DFT results

Q: What does transition-state theory on HSE06-D3(BJ)//r2SCAN+rVV10 give for the reaction O-H* + MoCl5 → O-MoCl4* + HCl at a full inhibitor layer of butylphosphonic acid (bound by BuPO3H2 + OH* → PC4H10O3* + H2O; 3.4 per nm²) on amorphous SiO2 with 4.1 OH per nm² (1.45 nm² cell, gas at 10 Pa) (remark: not checked against measurements; a higher saddle may lie on the way; from a constrained structure, not a true saddle; one patch of a glass that a learned potential made; the slab has a lower form; with estimated vibrations)?
A: The log10[k(400 °C)/s⁻¹] for the adsorbed precursor state reacting is -10.9.